The (110) surface of α-Sn (Fd-3m) (14.1 Å film, hydrogen-capped) was studied in WC, where its surface energy γ relative to the bulk crystal and gas-phase H2 equals 0.397 J/m2.